Calculated properties

With r2SCAN, we obtain for tetragonal PuIr2Si2 (space group P4/nmm) (remark: not the ground state) a net moment of 1.03 μB/atom. Calculations on Ba2SeH2 (space group I4/mmm) (+0.8% uniaxial strain along [100]) with HSE06 yield a volume of 24.3 Å³/atom.